DFT results

Formula & Symmetry & Functional & Result \\
\hline
hexagonal Hf6Si2P & P-62m & r2SCAN & electrons per atom (filled shells, Hf 5d) 3.2; band centre from the Fermi level (filled shells, Hf 5d) -2.19 eV; electrons per atom (filled shells, Si 3p) 3.0; band centre from the Fermi level (filled shells, Si 3p) -3.13 eV; electrons per atom (filled shells, P 3p) 3.6; band centre from the Fermi level (filled shells, P 3p) -4.79 eV \\
monoclinic C24H30CdN4O10S2 & C2 & r2SCAN+rVV10 & elastic constant (C46) 1.8 GPa \\
Cd6SnO8 & Fm-3m & HSE06 & calculated band gap 1.44 eV \\
monoclinic SrSb2F10 & Cc & HSE06 & calculated least direct gap 5.11 eV; calculated band gap with spin-orbit coupling 4.88 eV; calculated least direct gap with spin-orbit coupling 5.11 eV \\
triclinic C11H11F3N2O4S & P-1 & r2SCAN+rVV10 & electrons per atom (filled shells, C 2p) 2.7; band centre from the valence band top (filled shells, C 2p) -5.47 eV; electrons per atom (filled shells, H 1s) 0.6; band centre from the valence band top (filled shells, H 1s) -6.67 eV; electrons per atom (filled shells, O 2p) 4.7; band centre from the valence band top (filled shells, O 2p) -4.25 eV \\
hexagonal Au2Ga2Al & P63/mmc & r2SCAN & colour CIELAB (L*) 82; colour CIELAB (a*) -1; colour CIELAB (b*) -6; colour CIELAB (C*) 6 \\
tetragonal La2Pd5Si2 & P4/mmm & r2SCAN & field gradient Vzz (Si) 2.69 ×10²¹ V/m²; field gradient's asymmetry (Si) 0.00 \\
CaMg2Ga6 & Immm & r2SCAN & unscreened plasma energy of free electrons 4.50 eV; least unscreened plasma energy over polarisations 3.08 eV; lowest plasmon 13.35 eV; sunlight absorbed by an opaque piece 40 %; daylight through a 10 nm film 12 %; width of hyperbolic range 0.15 eV \\
rhombohedral Sc4MgPdGa2 & R-3m & r2SCAN & interband ε2 (0.5 eV) 61; interband ε2 (0.75 eV) 33; interband ε2 (1 eV) 25; interband ε2 (1.25 eV) 24; interband ε2 (1.5 eV) 22; interband ε2 (2 eV) 20 \\
tetragonal RbK2SeF & P4/mmm & r2SCAN+rVV10 & calculated band gap 2.73 eV \\
Zr3Rh2In3 & P-62m & r2SCAN & nearest neighbours (Zr–Rh) 2.78 Å; nearest neighbours (Rh–In) 2.93 Å \\
tetragonal Sc5Ni2Ru & I4/mcm & r2SCAN & resistivity times mean free path along worst axis 29.1 ×10⁻¹⁶ Ω m² \\
rhombohedral Cs3Tl3VBr8 & R-3m & r2SCAN+U+rVV10 & mean spins with what they induce (V) 3 μB \\
tetragonal Cs2Ag2TiS4 & P42/mcm & r2SCAN+rVV10 & electrons per atom (filled shells, S 3p) 4.9; band centre from the valence band top (filled shells, S 3p) -2.59 eV \\
orthorhombic SrCuScTe2Se & Cmcm & r2SCAN+rVV10 & energy above hull 16 meV/atom; cohesive energy 4.44 eV/atom; density 5.75 g/cm³; formation energy with spin-orbit coupling -1.429 eV/atom \\
tetragonal Ti2Ag3 & P4/nmm & r2SCAN & interband ε2 (0.5 eV) 35; interband ε2 (0.75 eV) 35; interband ε2 (1 eV) 32; interband ε2 (1.25 eV) 34; interband ε2 (1.5 eV) 31; interband ε2 (2 eV) 20 \\